First-principles data

Within DFT (LDA), Pb incorporated on the Cu sublattice (PbCu) in tetragonal CuO (P4_2/mmc, tetragonal) (doped with 12.5% lead) is found to have a density of states within about 0.4 eV of the Fermi level of 0.531 states/eV per atom.
hexagonal Zn2In3 (P6_3/mmc, hexagonal) was studied in DFT (LDA), where its density of states within about 0.4 eV of the Fermi level equals 0.372 states/eV per atom.